DFT results

Within PBEsol, Ti substituting for Zr in Mg2ZrIr3 [P2/m] (1 in 8) is found to have an energy of substitution of 0.04 eV.
Within MACE-MPA-0+D3(BJ) (machine-learned potential), CuGaTeS [Cc, monoclinic] is found to have a cell volume per atom of 22.4 Å3/atom.
MoVSe₂Te₂ [Pm, monoclinic] was studied in rVV10, where its density of states within about 0.4 eV of the Fermi energy equals 0.609 states/eV per atom, its degree of spin polarisation around EF equals -14.79 % and its highest spin magnetic moment among all atomic sites equals 0.632 Bohr magnetons.
Nitrogen replacing boron in WC-type RuB (25% N-doped) was studied in BEEF-vdW, where its density of states within about 0.4 eV of the Fermi energy equals 0.444 states/eV per atom.
Within HSE06, h-BN [P63/mmc] is found to have a calculated widest DOS gap near the Fermi level EF of 5.520 eV and a calculated energy gap between occupied and unoccupied states of 5.520 eV. As measured, it has a band gap of 6.4 eV (hexagonal, approximate).
Within SevenNet-0 (machine-learned potential), intermetallic Mg₄Pt₂InAl [P6̄m2, hexagonal] is found to have an enthalpy of formation of -0.62 eV/atom.
Within LDA, the (100) surface of Rb2AuCuTe2 [C2/m] (8.0 Å film) is found to have a calculated smallest valence-to-conduction band gap at the same k-point of 1.411 eV.
SnAt₂ [P6₃mc, hexagonal] was studied in HSE06 (remark: doubtful: it includes the strain energy of another functional's geometry), where its enthalpy of formation equals -0.78 eV/atom.
The (110) surface of TiVAl2 [P4/mmm] (3.8 Å film) was studied in r2SCAN+rVV10, where its work function φ equals 4.13 eV.
The (112̄0) facet of calcium hafnium oxide (CaHfO₃) [R3̄, rhombohedral] (slab thickness = 11.0 Å) was studied in AM05, where its EA equals 1.65 eV.
Within r2SCAN, a nanosheet of calcium thallium bromide (CaTlBr₃) [P2₁/m, monoclinic] (layer count 2) is found to have a valence band maximum below the vacuum level of 6.63 eV.
Within PBEsol, molybdenum replacing copper in copper zinc tin sulfide (Cu₂ZnSnS₄) [I4̄2m, tetragonal] (1/8 substitution) is found to have a calculated energy gap between occupied and unoccupied states of 0.000 eV.